DFT results

compound, system, method, remark, segregation energy from the same sort of site in bulk CoSi2 (negative if bound) at the most stable site [eV]
C on the Si site at the Σ11 (113)[1-10] symmetric tilt grain boundary of fluorite-structured CoSi2, solute coverage 1.07 atoms/nm², r2SCAN meta-GGA, not checked against measurements, -1.40